{"formula": "dried amorphous SiO2, with strained, exposed Si and 1.4 free OH per nm²", "case": "C atom (bonded to 2 H and 2 C; one of 2 alike) of intact adsorbed BuNH2, coverage 0.69 per nm²", "xc": "HSE06 ΔSCF on r2SCAN+rVV10 geometries", "remark": "not checked against measurements; one small patch, and a learned potential made the glass; the surface is metastable, as it has a lower form", "core-level C 1s binding-energy shift (relative to C bonded to 2 H and 2 C in gaseous BuNH2, 1.52 and 1.52 Å from its heavy neighbours) [eV]": 0.26}
{"formula": "adsorbate-free Ru(0001)", "case": "C atom (in CH3In; bonded to 3 H and In) of reacted InMe3 (split into CH3In (on Ru) and 2 × CH3 (on Ru)), θ = 0.99 nm⁻²", "xc": "RPBE ΔSCF on r2SCAN+rVV10 geometries", "remark": "not checked against measurements; other products may be lower; the hole is probably overscreened in this small cell; a charge-transfer final state, so the main line may lie higher", "shift in carbon 1s binding energy from that of carbon bonded to 3 H and In in trimethylindium vapour, on adding the work function of the surface without the adsorbate [eV]": -0.66}
{"formula": "O-covered Mo(110) (0.50 ML, threefold sites, 2×1)", "case": "C atom (bonded to 3 H and N; C-N 1.48 Å; one of 5 alike) of intact adsorbed HfCp(NMe2)3, θ = 0.89 nm⁻²", "xc": "r2SCAN ΔSCF on r2SCAN+rVV10 geometries", "remark": "not checked against measurements; at best metastable, as a reacted form is lower", "C 1s binding energy shift with respect to C bound to 3 H and one N in gaseous CpHf(NMe2)3 after addition of the adsorbate-free surface's work function [eV]": -0.49, "initial-state part of the C 1s shift (relative to C bonded to 3 H and N in gaseous HfCp(NMe2)3, after adding the adsorbate-free surface's work function) [eV]": 1.55, "final-state (screening) part of the C 1s shift (relative to C bonded to 3 H and N in gaseous HfCp(NMe2)3, after adding the adsorbate-free surface's work function) [eV]": -2.04}
{"formula": "amorphous HfO2 with 6.7 OH per nm²", "case": "C atom (in CO2; bonded to 2 O, and to O of the surface) of reacted CO2 (turned into CHO3 (with OH from the slab, on Hf)), coverage 0.84 per nm²", "xc": "r2SCAN ΔSCF on r2SCAN+rVV10 geometries", "remark": "not checked against measurements; one small patch, and a learned potential made the glass; other products may be lower; less sure, as electrons probably drifted into a level that the hole pulls down", "C 1s BE shift from C with 2 bonded O neighbors in CO2 vapor [eV]": -3.47, "C 1s final-state shift (screening part only) vs. C bonded to 2 O in CO2(g) [eV]": -2.53}